DFT results

InGaZnO4 (space group P2/m), Si on Ga's site next to a vacancy of In, Ga and Zn ordered in rows, charge -2, on the In site with 6 O at 2.15 to 2.21 Å, atom: O with 1 Zn at 1.89 Å and 2 In at 2.05 to 2.06 Å, 2.4 Å from the defect
functional: HSE06 ΔSCF on r2SCAN geometries
remark: such values missed their lab check
O 1s binding energy shift with respect to the corresponding site in the pristine bulk: -1.56 eV
O 1s core-level shift with respect to the site-averaged pristine bulk value: -1.80 eV